Calculated properties

Q: What does r²SCAN+rVV10 give for RbKPb₂Cl₆ (Amm2, No. 38)?
A: The m*_DOS (electrons) is 0.72 m0, the effective density of states for electrons at T = 300 K is 1.5e+19 cm⁻³, the energy offset of the second conduction band from the first is 0.16 eV, the effective hole mass is 0.40 m0, the valence-band density-of-states effective mass is 0.39 m0 and the valence-band effective DOS at 300 K is 6.1e+18 cm⁻³.

Q: What does r²SCAN give for CaAgGe₂O₆ (C2/c, No. 15)?
A: The m*_DOS (electrons) is 15 m0, the effective density of states for electrons at T = 300 K is 1.5e+21 cm⁻³, the separation between the lowest conduction band and the next one of the same spin is 0.00 eV, the effective hole mass is 13 m0, the valence-band density-of-states effective mass is 9.7 m0 and the valence-band effective DOS at 300 K is 7.6e+20 cm⁻³.

Task: estimate the r²SCAN+U result for Rb3Hg2NiF9 (P-3m1).
Answer: m*_DOS (electrons) 0.46 m0, effective density of states for electrons at T = 300 K 7.8e+18 cm⁻³, separation between the lowest conduction band and the next one of the same spin 1.40 eV, effective hole mass 0.95 m0, valence-band density-of-states effective mass 2.1 m0 and valence-band effective DOS at 300 K 7.7e+19 cm⁻³

Task: estimate the r²SCAN result for CuNb2O6 (Pbcn).
Answer: m*_DOS (electrons) 4.7 m0, effective density of states for electrons at T = 300 K 2.6e+20 cm⁻³, separation between the lowest conduction band and the next one of the same spin 0.00 eV, effective hole mass 11 m0, valence-band density-of-states effective mass 11 m0 and valence-band effective DOS at 300 K 8.9e+20 cm⁻³

Q: What does r²SCAN+rVV10 give for Rb₂CdGeTe₄ (I4̄2m, No. 121)?
A: The m*_DOS (electrons) is 0.35 m0, the effective density of states for electrons at T = 300 K is 5.2e+18 cm⁻³, the energy offset of the second conduction band from the first is 2.44 eV, the effective hole mass is 0.88 m0, the valence-band density-of-states effective mass is 2.7 m0 and the valence-band effective DOS at 300 K is 1.1e+20 cm⁻³.

Task: estimate the r²SCAN+rVV10 result for Ag₂AsPS₄ (P1, No. 1).
Answer: m*_DOS (electrons) 2.3 m0, effective density of states for electrons at T = 300 K 8.7e+19 cm⁻³, energy offset of the second conduction band from the first 0.31 eV, effective hole mass 1.2 m0, valence-band density-of-states effective mass 3.2 m0 and valence-band effective DOS at 300 K 1.5e+20 cm⁻³

Q: What does r²SCAN+rVV10 give for KCeGeS4 (P21)?
A: The m*_DOS (electrons) is 12 m0, the effective density of states for electrons at T = 300 K is 1e+21 cm⁻³, the separation between the lowest conduction band and the next one of the same spin is 0.00 eV, the spin splitting between the conduction band edges is 0.42 eV, the valence-band density-of-states effective mass is 15 m0 and the valence-band effective DOS at 300 K is 1.4e+21 cm⁻³.

Task: estimate the r²SCAN result for Li₃Ga(BO₃)₂ (P1̄, No. 2).
Answer: m*_DOS (electrons) 0.64 m0, effective density of states for electrons at T = 300 K 1.3e+19 cm⁻³, energy offset of the second conduction band from the first 1.73 eV, effective hole mass 8.7 m0, valence-band density-of-states effective mass 9.4 m0 and valence-band effective DOS at 300 K 7.2e+20 cm⁻³

Q: What does r²SCAN+rVV10 give for KNpH₂F₈ (P1̄, No. 2)?
A: The m*_DOS (electrons) is 16 m0, the effective density of states for electrons at T = 300 K is 1.6e+21 cm⁻³, the separation between the lowest conduction band and the next one of the same spin is 0.15 eV, the spin splitting between the conduction band edges is 0.50 eV, the valence-band density-of-states effective mass is 28 m0 and the valence-band effective DOS at 300 K is 3.7e+21 cm⁻³.

Task: estimate the r²SCAN result for Tl₂TiCl₂F₄ (C2/m, No. 12).
Answer: m*_DOS (electrons) 19 m0, effective density of states for electrons at T = 300 K 2.1e+21 cm⁻³, energy offset of the second conduction band from the first 0.00 eV, effective hole mass 1.4 m0, valence-band density-of-states effective mass 3.7 m0 and valence-band effective DOS at 300 K 1.8e+20 cm⁻³

Task: estimate the r²SCAN+rVV10 result for C15H14O5 (P21).
Answer: m*_DOS (electrons) 7.1 m0, effective density of states for electrons at T = 300 K 4.8e+20 cm⁻³, energy offset of the second conduction band from the first 0.05 eV, effective hole mass 35 m0, valence-band density-of-states effective mass 15 m0 and valence-band effective DOS at 300 K 1.5e+21 cm⁻³

Q: What does r²SCAN give for CaCu2GeSe4 (I-42m)?
A: The m*_DOS (electrons) is 0.19 m0, the effective density of states for electrons at T = 300 K is 2.1e+18 cm⁻³, the energy offset of the second conduction band from the first is 1.07 eV, the effective hole mass is 0.86 m0, the valence-band density-of-states effective mass is 1.4 m0 and the valence-band effective DOS at 300 K is 4.2e+19 cm⁻³.

Task: estimate the r²SCAN result for Fr₄CuSi₂O₇ (P1̄, No. 2).
Answer: m*_DOS (electrons) 14 m0, effective density of states for electrons at T = 300 K 1.3e+21 cm⁻³, separation between the lowest conduction band and the next one of the same spin 0.88 eV, effective hole mass 50 m0, valence-band density-of-states effective mass 14 m0 and valence-band effective DOS at 300 K 1.4e+21 cm⁻³

Task: estimate the r²SCAN+U result for usovite-type Ba₂CaCoV₂F₁₄.
Answer: m*_DOS (electrons) 30 m0, effective density of states for electrons at T = 300 K 4.2e+21 cm⁻³, separation between the lowest conduction band and the next one of the same spin 0.01 eV, valence-band density-of-states effective mass 24 m0, valence-band effective DOS at 300 K 2.9e+21 cm⁻³ and splitting between the top valence band and the next same-spin band 0.00 eV

Q: What does r²SCAN+U give for Sr₄Ca₃MnO₈ (R3̄m, No. 166)?
A: The m*_DOS (electrons) is 0.89 m0, the effective density of states for electrons at T = 300 K is 2.1e+19 cm⁻³, the separation between the lowest conduction band and the next one of the same spin is 0.00 eV, the effective hole mass is 1.7 m0, the valence-band density-of-states effective mass is 5.4 m0 and the valence-band effective DOS at 300 K is 3.1e+20 cm⁻³.

Q: What does r²SCAN give for RbCuInF₆ (Imma, No. 74)?
A: The m*_DOS (electrons) is 7.3 m0, the effective density of states for electrons at T = 300 K is 5e+20 cm⁻³, the separation between the lowest conduction band and the next one of the same spin is 2.02 eV, the effective hole mass is 17 m0, the valence-band density-of-states effective mass is 10 m0 and the valence-band effective DOS at 300 K is 8.2e+20 cm⁻³.